{"formula": "wurtzite GaN", "sg": "P63mc", "case": "Ru on Ga's site, charge 0, spin 1/2, about Cs symmetry", "xc": "PBEsol on HSE06 geometries", "net spin on all the Ga atoms [electrons]": 0.11, "net spin on all the N atoms [electrons]": 0.29, "net spin on all the Ru atoms [electrons]": 0.60}